Q: What does HSE06 give for boron-site carbon neighboring boron-site silicon in c-BN (charge +1, spin 1/2, about Cs symmetry, nucleus: B with 4 N at 1.54 to 1.57 Å, 2.32 Å from the atom with the most spin) (remark: this charge is never the stable one; in a test radical the isotropic part was over 25% off the all-electron value)?
A: The smallest-magnitude principal value of the ¹¹B hyperfine tensor is 15.7 MHz, the intermediate-magnitude principal value of A(¹¹B) is 17.5 MHz, the boron-11 HFC principal value (largest in magnitude) is 20.8 MHz and the part of the ¹¹B hyperfine constant a_iso due to core-electron spin polarization is -0.53 MHz.

Task: estimate the rev-vdW-DF2//r2SCAN+rVV10 result for the reaction H(surface) + HBr(g) → Br(surface) + H2(g) on Ge(110):H, one H on each top Ge atom, after substituting Br for 8.8 H per nm² (1.36 nm² surface cell) (remark: r2SCAN+rVV10 missed its lab check on metals; a rebuilt layer, which a real surface needn't reach).
Answer: mean ΔE_rxn from zero up to this coverage -0.65 eV and average ΔE of reaction over the coverage range from 6.6 per nm² to the present coverage -0.43 eV

Q: What does PBEsol on r2SCAN geometries give for platinum-site iron in PtAl₂ (Fm3̄m)?
A: The atomic magnetic moment of iron is 0.37 Bohr magnetons.

Task: estimate the r2SCAN+rVV10 result for the ligand transfer F* + Hacac → acac* + HF, which hands acac to the added Ga atom (originally bonded to 6 F) on GaF3(01-12) with one added GaF3 unit (2.01 nm² cell).
Answer: zero-point correction to the activation barrier from the adsorbed state -0.14 eV, zero-point energy correction to the transition-state energy, relative to the separated reactants -0.10 eV and change in zero-point energy on adsorption, before reaction 0.04 eV

Task: estimate the r²SCAN result for N on O's site next to Zn on In's site in bixbyite In2O3 (Ia-3) (in its lowest form at each charge) (remark: not checked against measurements).
Answer: (+3/+4) defect level above the top of the valence band 0.14 eV, pressure coefficient of the energy separation from the VBM up to the (+4/+3) level -36 meV/GPa and ∂(E_CBM − ε(+4/+3))/∂P 70 meV/GPa

Q: What does r²SCAN give for an In atom (bonded to 4 O and 1 H; to 5 O without the defect; 1.87 Å from the defect) at interstitial H (charge -1; as H on metal; nearest metals Zn at 1.7 Å, In at 1.9 Å, Zn at 2.2 Å, Zn at 3.3 Å and In at 3.5 Å) in amorphous In-Ga-Zn oxide (In:Ga:Zn = 5:1:6) (remark: such values missed their lab check, which had only other elements; a learned potential made the glass; usually not the lowest form at this charge)?
A: The indium-115 quadrupolar coupling C_Q is 339 MHz and the quadrupolar asymmetry parameter ηQ is 0.16.

Task: estimate the HSE06 result for wurtzite ZnO with tin substituted on 2.08% of cation sites and a compensating cation-vacancy concentration of 2.08% of cation sites (no applied stress, one SQS realization with cell contents Zn₄₆SnO₄₈) (remark: not checked against measurements).
Answer: a 3.263 Å and lattice constant c 5.212 Å

Task: estimate the PBEsol result for the Rh(111)/bcc Ta(110) CSL heterointerface containing Mo (1 solute per 0.75 nm², 6:5 surface unit cell match, twist angle 19.5°, Ta strain -0.4% and -2.4%) (remark: not checked against measurements; an idealized interface, with no sites tried inside the Ta).
Answer: lowest segregation energy, referenced to a substitutional site in bulk Rh (negative values favour segregation) 0.08 eV

Task: estimate the TASK on r2SCAN+rVV10 geometries result for MoS₂ (2H polytype, P63/mmc) containing 3.7×10²⁰ Nb atoms per cm³ on 2% of its Mo lattice sites (bulk layered host at its undoped r2SCAN+rVV10 lattice constants, regularly spaced neutral dopants, without spin-orbit effects) (remark: not checked against measurements).
Answer: energy of the conduction valley at K relative to the valley between Γ and K (undoped host) -0.072 eV and change on doping in the energy of the conduction valley at K relative to the valley between Γ and K 0.009 eV

Task: estimate the LC-ωPBE-D3(BJ)/SMD//B3LYP-D4 result for Si–Ge bond cleavage in Si(OH)₃-Ge(SiH₃)₃ (a cluster model of SiGe) by HF in aqueous solution (associative pathway, 3 additional explicit waters, etchant concentration 1 mol/L) (remark: this method missed its lab check).
Answer: Gibbs free energy change from the separated reactants to the product complex at 25 °C -79.2 kJ/mol

Task: estimate the transition-state theory on r2SCAN+rVV10 result for a single Pd adatom at a triangular-microfacet step edge (B step) on the (111) face of Au (remark: this method missed its lab check on barriers).
Answer: terrace hopping rate per path at 25 °C 1.1e+11 s⁻¹

Q: What does PBEsol ΔSCF on r2SCAN+rVV10 geometries give for a C atom (in C2H6N; bonded to 3 H and N; one of 2 alike) of the adsorbed product of the step Ta(NMe2)5 → Ta(NMe2)4* + NMe2* on bare Cu(111) (coverage 1.14 per nm²) (remark: not checked against measurements; the product may have lower forms; the hole is probably overscreened in this small cell)?
A: The C 1s BE shift (adsorbate-free surface WF added, ref. C bonded to 3 H and N in PDMAT gas) is -0.46 eV.

Q: What does LAK on r2SCAN geometries give for an O atom (bonded to 2 Ga and 1 Zn at 1.86 to 1.96 Å) (the higher in coupling of 2 such) in amorphous Ga-Zn oxide (Ga:Zn = 1:2) (defect-free, quenched sample 5) (remark: such values missed their lab check; a learned potential made the glass; the sign means little, as η is near 1)?
A: The ¹⁷O quadrupolar coupling constant C_Q is 5.00 MHz.

Task: estimate the r²SCAN result for an In atom (bonded to 5 O and 1 H; to 5 O without the defect; 2.24 Å from the defect) at an O vacancy holding one H (charge +1; as H on metal; the missing O was bonded to 2 In, 1 Ga and 1 Zn; nearest metals Ga at 1.8 Å, Zn at 2.1 Å, In at 2.2 Å, In at 2.5 Å and In at 3.4 Å) in amorphous 3:2:1 indium-gallium-zinc oxide (remark: not checked against measurements; a learned potential made the glass; without the cell's charged background, about 0.2 eV higher per unit of positive charge; with the core hole its sign may differ).
Answer: In 1s binding energy shift without final-state effects, relative to the In average in the defect-free film 0.31 eV and initial-state In 1s core-level binding energy shift relative to the same atom in the defect-free structure 0.32 eV

Task: estimate the LC-ωPBE-D3(BJ)/SMD//B3LYP-D4 result for the aqueous cleavage of the Ge-Si bond of Ge(OH)-Si at a corner of a ten-atom cage cut from silicon and capped with H, as on a (111) face, with Si elsewhere (a cluster model of SiGe) by OH⁻ (associative pathway, 3 additional explicit waters, etchant concentration 1 mol/L) (remark: this method missed its lab check; the change with temperature is unreliable; ωB97M-V's barriers for Ge and SiGe are far above those from measured etch rates).
Answer: decadic logarithm of the Eyring–Polanyi rate per bond in s⁻¹ at 80 °C with etchant at 1 mol dm⁻³ -5.3

Q: What does LAK on r2SCAN geometries give for an In atom (bonded to 5 O; 3.61 Å from the defect) at interstitial H (charge -1; as H on metal; nearest metals Ga at 1.7 Å, In at 1.9 Å, Zn at 2.8 Å, Zn at 2.9 Å and Zn at 3.2 Å) in amorphous 1:1:2 indium-gallium-zinc oxide (remark: such values missed their lab check, which had only other elements; a learned potential made the glass; usually not the lowest form at this charge)?
A: The indium-115 quadrupolar coupling C_Q is -227 MHz.

Q: What does r2SCAN+rVV10 give for an individual Si atom on the (110) surface of Nb (remark: this method missed its lab check on barriers)?
A: The lowest hopping diffusion barrier is 0.525 eV.

Task: estimate the TASK on r2SCAN geometries result for Ca-substituted GaAs (F-43m, Ga-site dopant fraction 6.25%, dopant concentration 1.4×10²¹ cm⁻³) (periodically repeated neutral dopants, lattice constants fixed at the undoped r2SCAN values, no SOC) (remark: the same calculation in HSE06 missed its lab check).
Answer: calculated bandgap shift upon doping, measured between the host-like band edges 0.047 eV

Task: estimate the r²SCAN result for a (001)-oriented surface of TiAl₃ (I4/mmm) (D022 structure, 17.1 Å slab, relaxed in the 1×1 cell, cut between atomic planes 2.14 Å apart, with Al outermost on one side and Ti and Al on the other, on the side cut with Ti and Al outermost, for the outermost Ti atom) (remark: r2SCAN probably overstates the clean faces' magnetism).
Answer: outward relaxation relative to the bulk-terminated position -0.04 Å, lateral atomic relaxation from the bulk-truncated position 0.00 Å, net Bader charge 0.80 e, minimum Ti-Al distance 2.703 Å and site-resolved magnetic moment 0.93 Bohr magnetons

Task: estimate the PBEsol result for W_Mo in Mo(110)/a-Al₂O₃/Mo(110) (O excess of 6.2 nm⁻²) (interface 1, first electrode layer from the oxide, 6 molybdenum and 3 oxygen neighbours, N = 8.9×10¹³ cm⁻²) (remark: one site in one model).
Answer: Q_Bader(W) 0.65 e

Q: What does PBEsol give for the band of the O-H stretch of OH bonded to Hf (the higher in wavenumber of 2 such; one mode per cell) at the reacting site before the step O-H* + O-Hf(OH)3* → (O)2Hf(OH)2* + H2O (earlier: HfCl4 binds at O-H and loses Cl as HCl, then H2O replaces the grafted group's Cl with OH, releasing HCl (three times)) on a-SiO₂ (4.1 OH/nm²) (cell area 1.5 nm²) (remark: one small patch, and a learned potential made the glass)?
A: The average length of the stretching bonds is 0.963 Å.

Q: What does RPBE//rev-vdW-DF2 give for the reaction Mo(N(CH3)2)4* → Mo(N(CH3)2)3* + N(CH3)2* on Si-terminated tetragonal MoSi2(112) precovered with 4.8 I per nm² (surface cell area 1.65 nm²) (remark: the surface itself rearranges; the layer rearranges into a higher form than its reference, and a lower one may exist; any barrier to entering the layer is left out; only an estimate, as no saddle converged)?
A: The transition-state energy referenced to the vapor-phase reactant is 2.72 eV.

Q: What does DD-r2SCAN give for Si on Al's site next to a vacancy of N in wurtzite AlN (P63mc) (net spin 1 μB at charge -1 and 0 μB at charge -2, in a metastable form at charge -1) (remark: one charge is never the lowest (negative U))?
A: The generalised configuration coordinate offset ΔQ between the -1 and -2 charge states is 2.60 amu^½ Å and the largest single-atom relaxation between charge states -1 and -2 is 0.37 Å.

Q: What does r2SCAN with semicore states give for a Zn atom (bonded to 4 O at 1.92 to 2.05 Å) (the higher in coupling of 2 such) in amorphous ternary oxide containing indium and zinc in a mole ratio of 1 to 2 (quenched sample no. 5, free of defects) (remark: such values missed their lab check; a learned potential made the glass)?
A: The C_Q(⁶⁷Zn) is 43.8 MHz.

Task: estimate the HSE06 result for P on Si's site with added H near the interface of nitrided SiO2 on the polar faces of 4H-SiC (nitrided SiO₂/4H-SiC interface 1 (Si face, (0001)), 5.8 Å into the 4H-SiC) (remark: one site in one model).
Answer: total spin moment in charge state 0 0.00 Bohr magnetons

Task: estimate the harmonic transition-state theory on RPBE//rev-vdW-DF2 result for NH₃(ads) → NH₂(ads) + H(ads) on Mo(110) at a PF₃ precoverage of 3.6 nm⁻² (surface cell area 1.12 nm²).
Answer: log10 of the forward rate coefficient in s⁻¹ at 200 °C 4.3, log10 of the forward rate coefficient in s⁻¹ at 300 °C 5.8, log10 of the forward rate coefficient in s⁻¹ at 400 °C 6.8 and log10 kb (s⁻¹ per site, unit coverages) at 300 °C -0.8

Task: estimate the CCSD(T)//ωB97X-D3(BJ) result for the gas-phase protolysis RuCl3F + HF → RuCl2F2 + HCl (remark: the same calculation in ωB97M-V missed its lab check on activation energies; the saddle lies below the separated products; a ground state's spin is unsure; its basis overbinds saddles with such heavy atoms, so the barrier is probably too low).
Answer: activation enthalpy at 298 K (from separated reactants, quintet path) 25.0 kJ/mol

Task: estimate the PBEsol ΔSCF on r2SCAN+rVV10 geometries result for a Cl atom (bonded to 2 Hf of the surface) of reacted GeCl4 (split into Cl3Ge (on Hf and O) and Cl (on Hf)) on clean (1̄11)-oriented monoclinic HfO₂ surface (θ = 0.76 nm⁻²) (remark: not checked against measurements; other products may be lower).
Answer: Cl 2p3/2 binding energy shift relative to Cl bonded to Ge in gas-phase GeCl₄ -2.94 eV

Task: estimate the rev-vdW-DF2 result for an overlayer of NO on Al-terminated NiAl(100) (surface cell area 1.0 nm²) (remark: the surface itself rearranges; at best metastable in rev-vdW-DF2).
Answer: work function at a coverage of 11.0 per nm² 5.60 eV and Bader net charge per adsorbed species (mean) at 11.0/nm² -2.24 e

Task: estimate the HSE06 (relaxed in HSE06) result for H_i in a-In-Ga-Mg-O (In:Ga:Mg = 1:1:1) (Fermi energy at EC, chemical potential set by ½H₂) (remark: a learned potential made the glass; not checked against measurements).
Answer: standard deviation of the defect formation energy across sites (q = +1) 0.27 eV and formation energy standard deviation across sites (charge -1, -1 state restricted to the hydride) 0.26 eV

Task: estimate the r2SCAN+rVV10 result for ZnS, layered hexagonal, buckling suppressed by constraint, Cd dopant on 41.7% of cation sites (no applied stress, one SQS realization with cell contents Zn₂₈Cd₂₀S₄₈) (remark: not checked against measurements).
Answer: a 4.125 Å and lattice constant c 5.773 Å

Q: What does ωB97X-D3(BJ) give for the reactant complex of the gas-phase ligand exchange Ni(Me-amd)2 + BH3 → NiH(Me-amd) + BH2N(C(CH3)(NCH3))(CH3) (singlet; Me-amd: N,N'-dimethylacetamidinate) (remark: spin-contaminated)?
A: The r_B–N (bond formed during the reaction) is 1.63 Å and the Mayer bond index of the B-N bond that the reaction creates is 0.68.